Simulation summary

hydroxyl-covered monoclinic HfO2(-111) with OH densities of 2.3 nm⁻² (terminal) and 2.3 nm⁻² (bridging), F atom (in ClF, which has no bond to the surface; bonded to Cl; accepting an H bond from O) of reacted ClF3 (split into ClF2 (on Hf) and F (on Hf)), surface coverage 0.76 nm⁻²; r2SCAN on r2SCAN+rVV10 geometries (remark: other products may be lower; less sure, as electrons probably drifted into a level that the hole pulls down); Bader charge on F in the core-hole state, including the charge of the hole: 0.09 e; Bader electrons gained by the adsorbate upon core-hole creation (overestimates the charge transfer): 0.28